Q: What does DFT-HSE06 give for GaAlB₂Sb₄ in Amm2?
A: The lowest optical-branch frequency at the BZ center (negative for an imaginary mode) is 57.88 cm^-1.

Q: What does optPBE-vdW give for B1 LaSe?
A: The average DOS within approximately ±0.4 eV of the Fermi level is 0.635 states/eV per atom.

Q: What does r²SCAN+D3(BJ) give for AsSeCl in P3m1 (external pressure of 3 GPa) (remark: without LO-TO splitting)?
A: The highest Γ-point phonon frequency is 291 cm^-1.

Task: estimate the r²SCAN+D4 result for CsC (cesium carbide) in P6̄2m.
Answer: average volume per atom 32 A^3/atom